Crystal & Symmetry & Case & Functional & Result \\
\hline
La$_{2}$MgTiO$_{6}$ & P2$_{1}$/c & Ti antisite on the Mg site ($\mathrm{Ti_{Mg}}$) & r2SCAN with HSE06 band edges & E(+2/+1) - E$_{VBM}$ 3.92 eV; E$_{CBM}$ - E(+2/+1) 1.02 eV; E(+1/0) - E$_{VBM}$ 4.17 eV; E$_{CBM}$ - E(+1/0) 0.77 eV; E(0/-1) - E$_{VBM}$ 4.38 eV; E$_{CBM}$ - E(0/-1) 0.56 eV \\
Ca$_{2.5}$Sr$_{2.5}$Si$_{3}$ & I4/mcm & randomly mixed alloy & r2SCAN & cell volume per atom 29.6 Å³/atom \\
C$_{16}$H$_{12}$NiO$_{12}$ & P-1 & (011) surface, top layer O, then H and CH & r2SCAN+rVV10 & Δz of surface O (positive away from the slab center) 0.12 Å \\
GaCrTaO$_{6}$ & P4$_{2}$nm & - & r2SCAN & formation energy from the elements -2.46 eV atom⁻¹ \\
C$_{2}$H$_{6}$K$_{3}$O$_{8}$P & P-1 & (1-10) surface, top layer H (out of HO), then half a layer of H$_{2}$O$_{2}$, O (out of HO), H (out of HO), K, half a layer of H$_{2}$O$_{2}$, KH, O (out of HO) and O & r2SCAN+rVV10 & filled surface-state level above E$_{v}$ 0.27 eV; mean of the two principal surface stresses (tension positive) 0.5 N/m \\
CoRu3 & P-6m2 & neutral Ru vacancy, site 2h at 1/3 2/3 0.25, Ru-rich & r2SCAN & formation energy without structural relaxation 2.50 eV; Δμ$_{tot}$ 0.4 μB \\
TlAlGeS$_{3}$ & P2$_{1}$/m & substitutional Si on the Al site ($\mathrm{Si_{Al}}$) & r2SCAN with HSE06 band edges & unpaired-electron count n$_{unp}$ at a net charge of +1 0.00; unpaired-electron count n$_{unp}$ at a net charge of 0 1; unpaired-electron count n$_{unp}$ at a net charge of -1 0.00 \\
zircon-type ZrSiO$_{4}$ & I4$_{1}$/amd & migration of the Mo interstitial, charge state +2, unpaired electrons: 2 & r2SCAN & energy barrier for migration along [0 0 1] 1.11 eV; upper limit on E$_{mig}$ for 3D diffusion 3.69 eV \\
Fe$_{1-x}$Mo$_{x}$ (x = 0.75) & Im-3m & randomly mixed alloy & r2SCAN & mean absolute spin magnetic moment within Fe atomic spheres 2.82 μB \\
Ag$_{2}$In$_{2}$TeS$_{3}$ & C2 & (001) surface, top layer Ag, then Te, from the bulk band edges & HSE06 & CBM depth below vacuum 4.51 eV \\
Bi$_{3}$IrO$_{7}$ & Cmcm & (001) surface, top layer Bi$_{2}$O$_{3}$, then 2 O and, on the other side, top layer 2 O, then BiIr & r2SCAN & γ$_{avg}$ 0.68 J/m2; mean tensile surface stress averaged over in-plane directions 1.1 N/m \\
AgI$_{3}$O$_{8}$ & Pnc2 & interstitial H ($\mathrm{H_{i}}$) & r2SCAN with HSE06 band edges & E(+1/-1) - E$_{VBM}$ 2.02 eV; E$_{CBM}$ - E(+1/-1) 1.71 eV \\